First-principles data

With r²SCAN with independent particles and HSE06's gap, where absorption reaches 1 per μm, we obtain for barium copper sulfide (BaCu$_{2}$S$_{2}$) [C2/m] (gap: HSE06, wavelength: 589, thickness: 500) (remark: by direct transitions alone, 0.34 eV above the indirect gap) a threshold energy hν for an absorption coefficient of 1 per micron of 2.02 eV.